Calculated properties

According to r2SCAN+U, V4AlMg2LiO8 (#122) has a formation energy of -2.57 eV per atom.
At the a learned potential, on a structure that the potential relaxed and DFT didn't level, PdW2N (#194) shows a volume by a learned potential, on a structure that it relaxed and DFT didn't of 12.65 Å³ per atom, a formation energy by a learned potential, on a structure that it relaxed and DFT didn't of -0.057 eV per atom and an energy above rivals by a learned potential, on a structure that it relaxed and DFT didn't of 151 meV per atom.
According to r²SCAN, Ge2Ta9S6 (P-62m) has a density of 10.62 g/cm³, an energy above competing phases of 109 meV/atom, a cohesive energy of 6.47 eV/atom and a states at Fermi level of 0.54 per eV per atom.
At the r2SCAN+rVV10 level, MgBr2 (#164) shows a volume of 26.5 Å³ per atom.
At the r²SCAN level, Al2MgSiC3 (#62) shows a formation energy of -0.18 eV per atom.
According to r2SCAN+rVV10, Zn3CdSrSe5 (#198) has a formation energy of -1.04 eV per atom.
According to r²SCAN, HfMgAs2 (#58) has a density of 7.10 g/cm³, an energy above competing phases of 49 meV/atom, a cohesive energy of 4.37 eV/atom and a states at Fermi level of 0.07 per eV per atom.
At the the study of a defect (r2SCAN, against HSE06's band edges) level, the hydrogen interstitial (H_i) in Be2PoTe (#33) shows a defect's formation energy in mid-gap, under the growth that favours it of 1.17 eV.
According to a search for surface states (r2SCAN), ordered In0.5Al0.5P (#122) (remark: may differ on a face or cut of like energy) has a calculated semilocal surface band gap of 1.68 eV.
At the r2SCAN+rVV10 level, SnNaP (#160) shows a shear modulus of 23 GPa and a Young's modulus of 56 GPa.
According to r2SCAN+rVV10, SnMgNaKSe4 (#13) has a shear modulus of 27 GPa and a Young's modulus of 66 GPa.
According to r2SCAN+U+rVV10, CoNi2NaO6 (#10) has a bulk modulus of 73 GPa.
At the r2SCAN+rVV10 level, Ac4PoTe5 (#26) shows a shear modulus of 24 GPa and a Young's modulus of 60 GPa.
At the r2SCANh level, BiGaO3 (R3c) shows a formation energy of -1.64 eV per atom.
According to r2SCAN+rVV10, GaHgS2Cl (#31) has a volume of 24.5 Å³ per atom.
According to r2SCAN+U, Co2Ba2O5 (#74) has a formation energy of -2.02 eV per atom.